DFT results

| Compound | Space group | Case | Theory | Remark | Result |
|---|---|---|---|---|---|
| trigonal SnGe | P3m1 | biaxially strained by +2.4% in the (0001) plane | GGA-PBE | - | density of states N(E) averaged over approximately EF ± 0.2 eV 0.098 states/eV per atom |
| hexagonal Mg2Cu | P6222 | [1-100] axis strained uniaxially by +1% | r²SCAN | - | cell length a 5.255 Å; lattice parameter c 13.45 Å; ρ 3.496 g/cm³; mean NN distance 2.677 Å; minimum first-shell coordination distance d_min of Cu 2.602 Å; longest Cu bond length in the first coordination shell 2.726 Å |
| tetragonal Co2GaAl | P4/mmm | - | AM05 | without LO-TO splitting | ω_max(Γ) 376 cm-1 |
| cubic Ca3PI3 | Pm-3m | - | PET-MAD-S 1.6 (machine-learned potential) | - | E_form -1.7 eV/atom |